Relaxed structures from a DFT study of Nb on Mg's site in MgO (Fm-3m)

They can include metastable forms, forms that only their symmetry keeps from distorting, and reference structures, such as a clean host or a free molecule. Many lattices were held, and may come from another functional. Learned potentials proposed many of the starting structures, and made any amorphous part.

A supercell with the defect (79 Mg, 1 Nb and 80 O atoms, charge +1, net moment 2 μB), relaxed in HSE06:
160
Lattice="4.2038 8.4076 -8.4076 8.4076 8.4076 4.2038 8.4076 -8.4076 4.2038" pbc="T T T"
Mg 4.203 6.28 -6.261
O 6.299 6.312 -6.312
Mg 8.414 6.305 -6.3
Mg 6.33 8.408 -6.26
Mg 8.415 10.511 -6.3
O 8.406 2.099 -4.205
Mg 10.462 2.151 -4.204
O 2.102 4.204 -4.204
Mg 4.203 4.197 -4.196
O 6.304 4.204 -4.204
Mg 8.399 4.212 -4.204
O 10.512 4.204 -4.205
O 4.203 6.3 -4.193
Mg 6.307 6.303 -4.193
O 8.406 6.305 -4.206
Mg 10.509 6.31 -4.204
O 6.309 8.408 -4.194
Mg 8.414 8.408 -4.197
O 10.509 8.408 -4.204
O 8.406 10.51 -4.206
Mg 10.509 10.505 -4.204
O 10.512 12.611 -4.205
Mg 6.306 0 -2.102
O 8.409 0 -2.105
Mg 10.484 0 -2.058
O 2.096 2.096 -2.094
Mg 4.211 2.103 -2.105
O 6.306 2.101 -2.102
Mg 8.401 2.103 -2.098
O 10.515 2.095 -2.11
Mg 12.611 2.127 -2.057
O 14.707 2.096 -2.109
O 4.202 4.199 -2.097
Mg 6.306 4.202 -2.102
O 8.409 4.199 -2.106
Mg 10.508 4.21 -2.098
O 12.611 4.203 -2.103
Mg 14.714 4.211 -2.097
O 6.306 6.303 -2.102
Mg 8.409 6.302 -2.107
O 10.511 6.304 -2.105
Mg 12.612 6.31 -2.102
O 14.713 6.306 -2.101
Mg 6.306 8.408 -2.102
O 8.409 8.408 -2.107
Mg 10.514 8.408 -2.107
O 12.613 8.408 -2.104
Mg 14.71 8.408 -2.106
Mg 8.408 10.513 -2.107
O 10.51 10.511 -2.105
Mg 12.612 10.506 -2.102
O 14.713 10.509 -2.101
Mg 10.508 12.605 -2.098
O 12.611 12.612 -2.103
Mg 14.714 12.604 -2.096
O 12.611 0 -2.026
Mg 6.309 -2.103 0
O 8.409 -2.101 -0.001
Mg 10.506 -2.104 0.01
Nb 0 0 0
O 2.11 0 0.001
Mg 4.232 0 0.002
O 6.308 0 0
Mg 8.402 0 0.008
O 10.504 0 0.01
Mg 12.609 0 0.036
O 4.205 2.099 0.002
Mg 6.31 2.103 0.001
O 8.409 2.101 -0.001
Mg 10.506 2.104 0.01
O 12.61 2.107 0.011
Mg 14.714 2.105 0.01
Mg 2.15 2.15 0.001
Mg 4.213 4.212 0.001
O 6.307 4.204 0.001
Mg 8.408 4.198 -0.008
O 10.509 4.204 0
Mg 12.611 4.21 0.008
O 14.712 4.204 -0.001
Mg 16.806 4.196 -0.001
Mg 6.305 6.303 -0.01
O 8.409 6.3 -0.011
Mg 10.513 6.304 -0.01
O 12.61 6.306 0.001
Mg 14.709 6.305 -0.001
O 16.814 6.309 -0.002
Mg 18.869 6.257 -0.001
Mg 8.409 8.408 -0.036
O 10.514 8.408 -0.01
Mg 12.617 8.408 -0.008
O 14.711 8.408 0
Mg 16.787 8.408 -0.002
O 18.909 8.408 -0.001
Mg 10.513 10.512 -0.01
O 12.61 10.509 0.001
Mg 14.709 10.511 0
O 8.407 8.408 2.026
O 4.204 -4.204 2.102
Mg 6.305 -4.197 2.097
O 8.408 -4.205 2.103
Mg 10.511 -4.198 2.098
O 6.306 -2.102 2.102
Mg 8.407 -2.098 2.102
O 10.508 -2.103 2.105
Mg 12.61 -2.105 2.107
O 4.203 0 2.101
Mg 6.309 0 2.106
O 8.406 0 2.104
Mg 10.505 0 2.107
O 12.609 0 2.106
O 6.306 2.102 2.102
Mg 8.407 2.098 2.102
O 10.508 2.103 2.105
Mg 12.61 2.105 2.107
O 14.713 2.104 2.102
O 4.204 4.204 2.102
Mg 6.305 4.197 2.097
O 8.408 4.205 2.103
Mg 10.511 4.198 2.098
O 12.61 4.208 2.106
Mg 14.713 4.205 2.102
O 16.817 4.208 2.097
O 6.312 6.311 2.109
Mg 8.408 6.281 2.057
O 10.503 6.312 2.11
Mg 12.618 6.305 2.098
O 14.713 6.307 2.102
Mg 16.808 6.305 2.106
O 18.923 6.312 2.094
Mg 10.534 8.407 2.058
O 12.61 8.408 2.104
O 8.408 -6.297 4.203
Mg 8.408 -4.175 4.204
O 10.507 -4.203 4.205
O 8.407 -2.1 4.204
Mg 10.509 -2.097 4.204
O 12.613 -2.102 4.206
Mg 8.408 0 4.204
O 10.51 0 4.204
Mg 12.605 0 4.196
O 14.71 0 4.194
O 8.408 2.1 4.204
Mg 10.51 2.097 4.204
O 12.612 2.102 4.206
Mg 14.712 2.105 4.194
O 16.816 2.107 4.193
Mg 8.407 4.175 4.204
O 10.507 4.203 4.205
Mg 12.62 4.196 4.204
O 14.715 4.204 4.204
Mg 16.815 4.21 4.196
O 8.407 6.297 4.204
Mg 10.558 6.257 4.204
O 12.613 6.309 4.205
Mg 12.605 -2.103 6.3
O 12.613 0 6.307
Mg 14.689 0 6.26
Mg 12.605 2.103 6.3
O 14.72 2.096 6.312
Mg 16.816 2.127 6.26
